Computed values

1. AuPt in R-3m: HSE06 hybrid DFT electronic density of states near the Fermi level (within about 0.2 eV) 0.334 states/eV per atom, average Fermi velocity 10.76 10⁵ m/s